DFT results

Q: What does r2SCAN give for cubic ThNH (F-43m, #216)?
A: The density is 9.36 g/cm³ and the cohesive energy is 5.82 eV/atom.